DFT results

When tetragonal Al<sub>5</sub>Ni<sub>2</sub>Zr (space group I4/mmm) is calculated with PET-OMat-S (machine-learned potential), the formation energy per atom is -0.6 eV atom⁻¹.